Simulation summary

Calculations on the neutral Hf self-interstitial in Hf$_{3}$Si$_{2}$ [P4/mbm, no. 127] (30-atom cell, Hf-rich) with r2SCAN+SOC (remark: doubtful: it includes the strain energy of another functional's geometry) yield a defect formation energy of 5.99 eV.

With PBEsol, we obtain for a neutral Ta-on-Nb antisite in TaNb$_{2}$Rh$_{3}$ [P4/mmm, no. 123] (24-atom cell, from the pure elements) a defect formation energy of -0.10 eV.

With MS-PBEl, we obtain for the neutral Ca vacancy (12-fold site) in Ca$_{3}$Ag$_{2}$Al$_{9}$ [C2/m, no. 12] (28-atom cell, from the pure elements) (remark: doubtful: it includes the strain energy of another functional's geometry) a defect formation energy of 2.55 eV.

Calculations on a neutral Sn-on-Si antisite (site 1 of 3) in SnSi$_{7}$Ge$_{8}$ [P3m1, no. 156] (32-atom cell, from the pure elements) with r2SCAN yield a defect formation energy of 0.27 eV.

With PET-MAD-S 1.6 (machine-learned potential), we obtain for a neutral H interstitial in Nb14WZn [P4/mmm] (32-atom cell, from the pure elements) a defect formation energy of -0.47 eV.

With HSE06+D3(BJ), we obtain for the neutral Pt vacancy (site 2 of 2) in Ti$_{2}$Pt$_{2}$S$_{3}$Se$_{5}$ [Pm, no. 6] (24-atom cell, from the pure elements) (remark: doubtful: it includes the strain energy of another functional's geometry) a defect formation energy of 4.55 eV.

Calculations on the neutral Si vacancy in Pd$_{2}$Si [P4/nmm, no. 129] (24-atom cell, Si-rich) with PBEsol yield a defect formation energy of 2.77 eV.

Calculations on a neutral Cs vacancy (next to 2 Br and 4 Cl) in Cs4Cl3Br [I4/mmm] (32-atom cell, from the pure elements) with LDA (remark: doubtful: it includes the strain energy of another functional's geometry) yield a defect formation energy of 5.29 eV.

Calculations on the neutral Ti vacancy (site 3 of 3) in Ti$_{3}$Pd$_{4}$Al [Pmma, no. 51] (32-atom cell, from the pure elements) with r2SCAN yield a defect formation energy of 1.22 eV.

With r2SCAN+rVV10, we obtain for the neutral Mn vacancy in MgMn$_{2}$Cl$_{6}$ [C2/m, no. 12] (36-atom cell, from the pure elements) (remark: not the ground state) a defect formation energy of 4.42 eV.

Calculations on the neutral Pt self-interstitial in SnPt$_{4}$Se$_{10}$ [P$\bar{3}$m1, no. 164] (45-atom cell, from the pure elements) with r2SCAN+rVV10 (remark: doubtful: it includes the strain energy of another functional's geometry) yield a defect formation energy of 1.39 eV.

Calculations on a neutral Se-on-Sn antisite in a sheet of TaSn$_{2}$Se$_{6}$ (27-atom cell, from the pure elements) with PBEsol yield a defect formation energy of 1.52 eV.

Calculations on a neutral B interstitial defect in Pt$_{3}$Au [R$\bar{3}$m, no. 166] (36-atom cell, Pt-rich) with HSE06 (remark: doubtful: it includes the strain energy of another functional's geometry) yield a defect formation energy of -0.95 eV.

With LDA, we obtain for the neutral Ge vacancy (site 1 of 11) in SnGe$_{15}$ [Amm2, no. 38] (32-atom cell, Sn-rich) (remark: doubtful: it includes the strain energy of another functional's geometry) a defect formation energy of 2.40 eV.

With SevenNet-l3i5 (machine-learned potential), we obtain for the neutral O vacancy (5-fold site) in KLiMgO$_{2}$ [C2/m, no. 12] (30-atom cell, from the pure elements) a defect formation energy of 6.12 eV.

With HSE06, we obtain for a neutral K vacancy in KMgAuSe2 [P2/c] (30-atom cell, from the pure elements) (remark: doubtful: it includes the strain energy of another functional's geometry) a defect formation energy of 3.63 eV.